Calculated properties

Q: What does r2SCAN meta-GGA give for RhTi2 (I4/mmm)?
A: The density of states within about 0.2 eV of the Fermi level is 0.425 states/eV per atom and the mean Fermi velocity is 4.401 10⁵ m/s.